Computed values

With BEEF-vdW, we obtain for Fe substituting for Al (site 2 of 2) in In3AlAs4 [Cm] (1 in 6) (remark: doubtful: it includes the strain energy of another functional's geometry) a substitution energy E_sub of 2.0 eV.
With LDA, we obtain for the (112̄0) Pb₂CdSn₂S₅ surface [R3̄m, rhombohedral] (8.1 Å film) an ionization potential (IP) of 4.8 eV.
Calculations on GeSi₅ [P2/c, monoclinic] with LDA yield a computed smallest valence-to-conduction band gap at the same k-point of 0.392 eV.
Calculations on the (001) surface of Pd2Al [Pnma] (7.8 Å film) with HSE03 (remark: doubtful: it includes the strain energy of another functional's geometry) yield a specific surface energy of 1.7 J/m2.
Calculations on a La(Sc) center (site 2 of 5) in Mg₃Sc₁₂Zr [P4/mmm, tetragonal] (1 in 24) with r2SCAN yield a lattice constant a of 4.599 angstrom, a lattice constant c of 18.56 angstrom, a mean distance between the dopant and its 12 nearest neighbours of 3.281 angstrom and a change in average atomic volume of 0.972 %.
With PBEsol+DMFT, we obtain for MnRu₂Sb [Fm3̄m, cubic] a largest persistent d-electron local moment in the paramagnet of 3.668 Bohr magnetons and a highest instantaneous on-site magnetic moment of the d electrons of 3.807 Bohr magnetons.
Calculations on Ti3Cu2O [P4132] with HSE06 (remark: doubtful: it includes the strain energy of another functional's geometry) yield a formation energy from the elements of -0.9 eV per atom.
With PBEsol, we obtain for the (0 0 1) Ti₂NbSn surface [Cmcm, orthorhombic] (4.7 Å film) (remark: doubtful: the cells may differ in a second way, such as a distortion that only some of them made, so their differences needn't come from the stated change) an electron work function of 4.4 eV.